{"compound": "fluorinated (-111) facet of m-HfO2 carrying 18.3 F per nm²", "system": "recoil ejection of F from the surface, F on top of the slab with 1 F-Hf bond to the surface, kicked 50° off the outward normal along a random unobstructed azimuth, 1.31 nm² lateral cell, 0 K", "method": "r2SCAN+rVV10 on r2SCAN geometries", "remark": "not checked against measurements", "ΔE for removal of neutral F to infinity (all atoms frozen) [eV]": 7.22}